Calculated properties

Q: What does transition-state theory on r2SCAN-D4//PBE0-D3(BJ) with Lindemann falloff give for the gas-phase reaction Al(CH3)BrCl → AlCl + CH3Br (remark: the same calculation in ωB97M-V missed its lab check on main-group rates; the program warned about an electronic state)?
A: The log10 k(T, p) in s⁻¹ for T = 300 °C, p = 100 Pa, bath gas N2 is -23.3.

Q: What does PBEsol + Boltzmann transport with a constant relaxation time give for B4 C3 Ni4 Y3 (I4/mmm, tetragonal) (crystal structure from r2SCAN) (remark: the same calculation in r2SCAN missed its lab check on Hall coefficients for a constant mean free path)?
A: The low-field Hall coefficient R0 for H ∥ a at T = 295 K is -4.52 ×10⁻¹⁰ m³/C, the ordinary weak-field Hall coefficient at 295 K with the field along the c axis (negative for electron-like carriers) is -5.54 ×10⁻¹⁰ m³/C and the direction-averaged ordinary low-field Hall coefficient RH at 295 K (negative for electrons) is -4.86 ×10⁻¹⁰ m³/C.

Q: What does r2SCAN+rVV10 give for GaN in the flat-layer P6_3/mmc-type hexagonal structure (planarity imposed), 33.3% of cation sites occupied by In (film constrained in plane to the (0001) net of the wurtzite phase, equibiaxial strain +2%, alloy modeled by one Ga32In16N48 SQS) (remark: not checked against measurements)?
A: The a-axis lattice constant is 3.361 angstrom and the c lattice parameter is 5.033 angstrom.

Q: What does B3LYP-D4/C-PCM with no outer waters give for the dication [Zn(C3H4N2)2(H2O)4]²⁺ in water (octahedral, singlet, ligand bound by 2 ring N, protonated at ring N ×2; ligand, in any protonation state: imidazole)?
A: The highest harmonic frequency is 3834 1/cm.